At the DFT-r2SCAN level, cobalt phosphosulfide (CoPS) (Pbca, no. 61) (element: P) shows a mean screening shift of the P 2p3/2 core level of 0.29 eV.